Simulation summary

Compound	Symmetry	Functional	Result
Ba3Sc2Bi4	C2/m	r²SCAN+rVV10	single-crystal elastic constant C44 15.1 GPa; single-crystal elastic constant C55 15.6 GPa; single-crystal elastic constant C66 16.8 GPa; single-crystal elastic constant C15 3.7 GPa; single-crystal elastic constant C25 2.1 GPa; single-crystal elastic constant C35 -2.6 GPa
La2Pt6GaB	I4mm	DFT (r2SCAN)	occupation n_5d per La atom 2.0; occupied La 5d band center relative to the Fermi level -3.56 eV; occupation n_4f per La atom 0.2; occupied La 4f band center relative to the Fermi level -2.56 eV; occupation n_5d per Pt atom 8.9; occupied Pt 5d band center relative to the Fermi level -3.56 eV
MnVF5	Immm	r²SCAN+U	principal EFG component Vzz at the Mn site -7.78 ×10²¹ V/m²; manganese electric field gradient (EFG) asymmetry parameter 0.89; Mn NQCC (absolute value) 62.1 MHz; frequency of the uppermost Mn NQR line 16.7 MHz; principal EFG component Vzz at the V site -10.2 ×10²¹ V/m²; vanadium electric field gradient (EFG) asymmetry parameter 0.03
C12H18BrNO3	P2_1	r²SCAN+rVV10	energy above the hull (EAH) 182 meV atom⁻¹; crystal binding energy relative to isolated atoms 4.54 eV per atom; ρ 1.59 g/cm^3